compound; system; method; remark; ε(+1/0) − E_VBM at ΔV/V = -1.5% (hydrostatic) [eV]; ε(+1/0) − E_VBM at ΔV/V = +1.5% (hydrostatic) [eV]; charge transition level ε(+1/0) relative to the VBM at -2% biaxial strain in the (001) plane, most favorable defect orientation [eV]; charge transition level ε(+1/0) relative to the VBM at +2% biaxial strain in the (001) plane, most favorable defect orientation [eV]; CTL (+1/0) from the valence band edge at -1% strain, [110] uniaxial loading, most favourable orientation [eV]; CTL (+1/0) from the valence band edge at +1% strain, [110] uniaxial loading, most favourable orientation [eV]
rock-salt magnesia; Al–vacancy complex (Al_{Mg}–V_{Mg}), in its lowest form at each charge; HSE06 hybrid DFT; "the supercell may bias an open shell's anisotropy; not checked against measurements"; 0.434; 0.454; 0.392; 0.462; 0.410; 0.410